Cu2O(100) with 5.6 bridging OH per nm² (a model of copper's native oxide) versus amorphous SiO2 with 4.1 OH per nm², initial uptake of MoCl5 after the inhibitor aniline (100 Pa; a layer with a one-molecule gap in each cell wherever it stays), precursor at 10 Pa / transition-state theory on r2SCAN+rVV10 (no better than guessing on published processes) (remark: this method missed its lab check on sticking probabilities; first steps on ideal surfaces, not a film's selectivity; one patch of a glass that a learned potential made; the slab has a lower form; this approach missed its lab check on selectivity; uptake on SiO2 may be too low; uptake on oxidised Cu is rough) / log10(rate on oxidised Cu / rate on SiO2) at 250 °C: 1.0 / log10(rate on oxidised Cu / rate on SiO2) at 400 °C: 1.8 / log10(rate on oxidised Cu / rate on SiO2) at 550 °C: 2.1